Calculated properties

According to HSE06, Cl substituting for S in Mo4GaTe4S4 (space group I-4m2) (1 in 8) has a density of states within about 0.4 eV of the Fermi level of 0.033 states/eV per atom, a spin polarisation near the Fermi level of -30.66 %, a net spin moment of the cell of 1 μB and a largest spin moment on one atom of 0.210 μB.

According to r2SCAN, cubic ZnPt4La (space group F-43m, no. 216) has a density of states within about 0.4 eV of the Fermi level of 0.375 states/eV per atom.

According to r2SCAN+rVV10, a neutral molybdenum vacancy (next to 6 Se) in monoclinic Mo3TaSe7Te (space group Cm, no. 8) (supercell size: 24 atoms) has a density of states within about 0.4 eV of the Fermi level of 0.294 states/eV per atom.

According to r2SCAN, In3Se2 (space group Fdd2) has a density of states within about 0.4 eV of the Fermi level of 0.213 states/eV per atom.